Formula  Case  Theory  Remark  Result
C dangling bond (backed by three Si, a C adatom over a second-layer C) with added H near the interface of SiO2 on the polar faces of 4H-SiC  d = 0.4 Å into a-SiO2 from interface 1, 4H-SiC(0001) Si face / a-SiO2  HSE06  one site in one model; a lower structure may be missing; this method missed its lab check  ΔE_rxn of passivation by atom exchange with molecular H2 (< 0 if exothermic, mid-gap Fermi level in 4H-SiC) -1.47 eV
Si vacancy with added H near the interface of SiO2 on Si(001) (model 3)  in the silicon, 3.4 Å away from interface 1  r2SCAN  one site in one model; a nearby site is lower; a lower state of another sort isn't counted; includes a wider rearrangement of the stack; not checked against measurements  energy of the passivation reaction with respect to free H2 molecules, for a Fermi level at the center of the Si bandgap (negative values exothermic) -0.58 eV
a Si dangling bond (backed by two Si and one Ge) with added H near the interface of HfO2/SiO2 on Si0.75Ge0.25(001) strained to Si  0.5 Å into the Si0.75Ge0.25 from interface 1, the upper (001) face of Si0.75Ge0.25 against SiO2  HISS  one site in one model; a lower structure may be missing; the same calculation in HSE06 missed its lab check  passivation energy referenced to molecular H2 (negative = exothermic, EF at mid-gap of Si0.75Ge0.25) -1.26 eV
tin substituting for gallium together with added hydrogen near the amorphous Al2O3/amorphous InGa3Zn2O8 interface  at a depth of 2.2 Å in amorphous InGa3Zn2O8 from interface 1  HSE06  one site in one model; not checked against measurements  reaction energy of passivation with H2 as the atomic reservoir, EF at midgap of amorphous InGa3Zn2O8 (negative if exothermic) -1.64 eV
a Ge dangling bond (backed by two Si and one Ge) with added H near the interface of SiO2 on relaxed Si0.25Ge0.75(001)  0.9 Å into the Si0.25Ge0.75 from interface 1  HISS  one site in one model; a lower structure may be missing; the same calculation in HSE06 missed its lab check  passivation energy referenced to molecular H2 (negative = exothermic, EF at mid-gap of Si0.25Ge0.75) -1.00 eV
N_O-H complex near the amorphous Al2O3/bixbyite In2O3(001) interface  2.5 Å deep in bixbyite-phase In2O3, relative to interface 1  r2SCAN  one site in one model; not checked against measurements  reaction energy of defect passivation against H2 molecules, with EF half the band gap below the conduction band edge of bixbyite-structured In2O3 (negative for an exothermic reaction) -1.89 eV
O vacancy with 2 added H atoms near the amorphous HfO2/amorphous In3GaZn2O8 interface  at a depth of 0.1 Å in amorphous HfO2 from interface 1  r2SCAN  one site in one model; a lower structure may be missing; the passivant doesn't stay bonded at the defect; a nearby site is lower; a lower state of another sort isn't counted; not checked against measurements  reaction energy of passivation with H2 as the atomic reservoir, EF at midgap of amorphous In3GaZn2O8 (negative if exothermic) -1.87 eV
oxygen vacancy with incorporated hydrogen near the interface between amorphous SiO2 and the amorphous InGaZnO4 beneath it  at a depth of 1.3 Å in amorphous InGaZnO4 from interface 1  HISS  one site in one model; a lower structure may be missing; the passivant doesn't stay bonded at the defect; includes a wider rearrangement of the stack; not checked against measurements  reaction energy of passivation with H2 as the atomic reservoir, EF at midgap of amorphous InGaZnO4 (negative if exothermic) -2.08 eV